DFT results

AM05 gives SiSn (P-3m1) (remark: doubtful) a calculated band gap of 0.28 eV.